crystal	symmetry	method	remark	atomic volume [Å^3/atom]
HgZnSe2	I-42d	WC	-	25.9
rhombohedral SrCaSn₆	#166	r2SCAN	-	28.7
monoclinic Li₁₀ZnAgCu₂	#5	r2SCAN+D3(BJ)	-	14.8
Ga5P3As2	Imm2	HSE06	-	21.4
cubic CrMnCoSi	#216	r2SCAN	doubtful	12.4
tetragonal Sc₅RhAu₄	#123	r2SCAN	-	18.8
orthorhombic Nb₃Mo₂Ru	#65	PET-OMat-S (machine-learned potential)	-	16.6
orthorhombic Zn₆S₅Se	#21	Stillinger-Weber (force field)	-	20.5
monoclinic CrSeI	#11	rVV10	-	27.2
hexagonal BaHfAs₂	#194	r2SCAN	-	26.4
tetragonal Ba₂Zn₃GaSn₄	#115	SOGGA11	-	27.8
Sc2FeC2	C2/m	r2SCAN	-	13.2
triclinic SiGe₃S₈	#1	rVV10	-	24.2
monoclinic Pd₄Cd₄Bi	#12	MACE-MPA-0 (machine-learned potential)	-	19.0
orthorhombic Fe₂Ni₃Pt₄	#42	PET-OMat-S (machine-learned potential)	-	13.3
Co2Pd5AuNi6	C2	PET-OMat-S (machine-learned potential)	-	13.1